DFT results

4-fold vacancy in polar HfO2 (Δμ(O) = −2 eV) / VASP (PBEsol, Makov-Payne) / relaxation energy for the first trapped electron: 1.15 eV / optical detrapping energy of the first captured electron: 3.09 eV / defect correlation energy U: 0.190 eV / binding energy Eb: 0.000 eV